DFT results

## NaMnNbO3 in P3m1
r2SCAN+U results
stabilisation energy of the lowest-energy order found (collinear or non-collinear) with respect to the candidate's own magnetic order: 21.6 meV per magnetic atom
energy lowering due to spin noncollinearity with the structure frozen: 31.5 meV per magnetic atom
angle between the nearest non-collinear spins: 120 deg
energy lowering from the most stable collinear to a non-collinear spin structure: 21.6 meV per magnetic atom
noncoplanar energy gain ΔE vs. the lowest collinear or coplanar spin arrangement: 0.0 meV per magnetic atom
E$_{FM}$ − E$_{min}$ (minimum over collinear and non-collinear orders): 255 meV per magnetic atom

## NaCu$_2$MnTc$_4$O$_{12}$ in Immm, #71
r2SCAN+U+rVV10 results
stabilisation energy of the lowest-energy order found (collinear or non-collinear) with respect to the candidate's own magnetic order: 3.4 meV per magnetic atom
energy lowering due to spin noncollinearity with the structure frozen: 6.4 meV per magnetic atom
angle between the nearest non-collinear spins: 103 deg
energy lowering from the most stable collinear to a non-collinear spin structure: 3.4 meV per magnetic atom
noncoplanar energy gain ΔE vs. the lowest collinear or coplanar spin arrangement: 0.0 meV per magnetic atom
E$_{FM}$ − E$_{min}$ (minimum over collinear and non-collinear orders): 211 meV per magnetic atom